Calculated properties

compound  space group  observed  method  result
monoclinic KRb3Cs2Br6  C2/m, No. 12  -  r2SCAN+rVV10 shifted to the HSE06 gap  static refractive index n(0) 1.61; ion-clamped dielectric constant 2.59; real part of the complex refractive index at 589 nm 1.63; long-wavelength Δn 0.001; optical birefringence at 589 nm 0.001; Abbe number V_d 38
monoclinic CaO2  C2/c, No. 15  CaO2 (tetragonal, I4/mmm): refractive index 1.895 (at 589 nm)  r2SCAN shifted to the HSE06 gap  static refractive index n(0) 1.74; ion-clamped dielectric constant 3.02; real part of the complex refractive index at 589 nm 1.76; long-wavelength Δn 0.203; optical birefringence at 589 nm 0.217; Abbe number V_d 49
rhombohedral ScDy3Li4Se8  R-3m, No. 166  -  r2SCAN shifted to the HSE06 gap  static refractive index n(0) 2.51; ion-clamped dielectric constant 6.31; real part of the complex refractive index at 589 nm 2.71; long-wavelength Δn 0.127; optical birefringence at 589 nm 0.186; direct optical absorption onset E_onset at 1 μm⁻¹ 2.98 eV
rhombohedral PtMgLa2O6  R-3, No. 148  -  r2SCAN shifted to the HSE06 gap  static refractive index n(0) 2.18; ion-clamped dielectric constant 4.74; real part of the complex refractive index at 589 nm 2.23; long-wavelength Δn 0.058; optical birefringence at 589 nm 0.061; Abbe number V_d 31
triclinic C24H22N4O8S2  P-1, No. 2  -  r2SCAN+rVV10 shifted to the HSE06 gap  static refractive index n(0) 1.80; ion-clamped dielectric constant 3.25; real part of the complex refractive index at 589 nm 1.86; long-wavelength Δn 0.399; optical birefringence at 589 nm 0.452; Abbe number V_d 19
triclinic Re3CsO6F10  P-1, No. 2  -  r2SCAN shifted to the HSE06 gap  static refractive index n(0) 1.71; ion-clamped dielectric constant 2.93; real part of the complex refractive index at 589 nm 1.74; long-wavelength Δn 0.178; optical birefringence at 589 nm 0.196; Abbe number V_d 32
trigonal TlLuSe2O8  P-3m1, No. 164  -  r2SCAN shifted to the HSE06 gap  static refractive index n(0) 1.71; ion-clamped dielectric constant 2.91; real part of the complex refractive index at 589 nm 1.73; long-wavelength Δn 0.025; optical birefringence at 589 nm 0.025; Abbe number V_d 45
Ac2HfN2Se2  I4/mmm  -  r2SCAN shifted to the HSE06 gap  static refractive index n(0) 2.69; ion-clamped dielectric constant 7.22; real part of the complex refractive index at 589 nm 3.00; long-wavelength Δn 0.018; optical birefringence at 589 nm 0.184; direct optical absorption onset E_onset at 1 μm⁻¹ 2.11 eV
tetragonal VTlRb2Se4  I-42m, No. 121  -  r2SCAN+rVV10 shifted to the HSE06 gap  static refractive index n(0) 2.47; ion-clamped dielectric constant 6.10; real part of the complex refractive index at 589 nm 2.89; long-wavelength Δn 0.478; optical birefringence at 589 nm 0.897; direct optical absorption onset E_onset at 1 μm⁻¹ 2.36 eV
monoclinic Fe2MgI8  C2/m, No. 12  -  r2SCAN+U+rVV10 shifted to the HSE06 gap  static refractive index n(0) 2.24; ion-clamped dielectric constant 5.00; real part of the complex refractive index at 589 nm 2.78; long-wavelength Δn 0.182; optical birefringence at 589 nm 0.617; direct optical absorption onset E_onset at 1 μm⁻¹ 2.15 eV
UTa3O10  Fddd  -  r2SCAN+U shifted to the HSE06 gap  static refractive index n(0) 2.08; ion-clamped dielectric constant 4.31; real part of the complex refractive index at 589 nm 2.13; long-wavelength Δn 0.111; optical birefringence at 589 nm 0.116; Abbe number V_d 31
triclinic V2Se3  P1, No. 1  -  r2SCAN shifted to the HSE06 gap  static refractive index n(0) 3.73; ion-clamped dielectric constant 13.9; real part of the complex refractive index at 589 nm 3.02; long-wavelength Δn 0.248; optical birefringence at 589 nm 0.558; direct optical absorption onset E_onset at 1 μm⁻¹ 1.10 eV
monoclinic TaSr2Na3S6  C2/m, No. 12  -  r2SCAN shifted to the HSE06 gap  static refractive index n(0) 2.32; ion-clamped dielectric constant 5.41; real part of the complex refractive index at 589 nm 2.57; long-wavelength Δn 0.061; optical birefringence at 589 nm 0.090; direct optical absorption onset E_onset at 1 μm⁻¹ 2.77 eV
Tl2BiAuCl6  P1  -  r2SCAN+rVV10 shifted to the HSE06 gap  static refractive index n(0) 2.12; ion-clamped dielectric constant 4.50; real part of the complex refractive index at 589 nm 2.21; long-wavelength Δn 0.091; optical birefringence at 589 nm 0.098; Abbe number V_d 17
hexagonal CsIF2  P63/mmc, No. 194  -  r2SCAN shifted to the HSE06 gap  static refractive index n(0) 1.57; ion-clamped dielectric constant 2.48; real part of the complex refractive index at 589 nm 1.60; long-wavelength Δn 0.204; optical birefringence at 589 nm 0.220; Abbe number V_d 37
orthorhombic Na2Pb2C3O9  Amm2, No. 38  -  r2SCAN shifted to the HSE06 gap  static refractive index n(0) 1.76; ion-clamped dielectric constant 3.11; real part of the complex refractive index at 589 nm 1.80; long-wavelength Δn 0.087; optical birefringence at 589 nm 0.098; Abbe number V_d 33
monoclinic ScKSiS4  P21, No. 4  -  r2SCAN shifted to the HSE06 gap  static refractive index n(0) 2.21; ion-clamped dielectric constant 4.87; real part of the complex refractive index at 589 nm 2.31; long-wavelength Δn 0.126; optical birefringence at 589 nm 0.156; Abbe number V_d 16
Na2MgZrS4  P2/m  -  r2SCAN shifted to the HSE06 gap  static refractive index n(0) 2.38; ion-clamped dielectric constant 5.68; real part of the complex refractive index at 589 nm 2.65; long-wavelength Δn 0.201; optical birefringence at 589 nm 0.445; direct optical absorption onset E_onset at 1 μm⁻¹ 2.09 eV
Dy4O4Se3  Amm2  -  r2SCAN shifted to the HSE06 gap  static refractive index n(0) 2.72; ion-clamped dielectric constant 7.41; real part of the complex refractive index at 589 nm 3.44; long-wavelength Δn 1.250; optical birefringence at 589 nm 2.680; direct optical absorption onset E_onset at 1 μm⁻¹ 2.30 eV
rhombohedral Er3DyLi4S8  R-3m, No. 166  -  r2SCAN shifted to the HSE06 gap  static refractive index n(0) 2.32; ion-clamped dielectric constant 5.40; real part of the complex refractive index at 589 nm 2.44; long-wavelength Δn 0.096; optical birefringence at 589 nm 0.118; Abbe number V_d 15
Fr2Se2  Immm  -  r2SCAN+rVV10 shifted to the HSE06 gap  static refractive index n(0) 1.88; ion-clamped dielectric constant 3.53; real part of the complex refractive index at 589 nm 1.97; long-wavelength Δn 0.205; optical birefringence at 589 nm 0.227; direct optical absorption onset E_onset at 1 μm⁻¹ 2.47 eV
monoclinic KNiGa2(PO4)3·2H2O  C2/c, No. 15  -  r2SCAN+U shifted to the HSE06 gap  static refractive index n(0) 1.59; ion-clamped dielectric constant 2.54; real part of the complex refractive index at 589 nm 1.61; long-wavelength Δn 0.029; optical birefringence at 589 nm 0.030; Abbe number V_d 72
monoclinic C2H5NaO6P2Zn  P21/c, No. 14  -  r2SCAN+rVV10 shifted to the HSE06 gap  static refractive index n(0) 1.59; ion-clamped dielectric constant 2.54; real part of the complex refractive index at 589 nm 1.61; long-wavelength Δn 0.027; optical birefringence at 589 nm 0.028; Abbe number V_d 69
orthorhombic InLiNa2P2  Ibam, No. 72  -  r2SCAN shifted to the HSE06 gap  static refractive index n(0) 2.73; ion-clamped dielectric constant 7.46; real part of the complex refractive index at 589 nm 3.22; long-wavelength Δn 0.178; optical birefringence at 589 nm 0.283; direct optical absorption onset E_onset at 1 μm⁻¹ 1.96 eV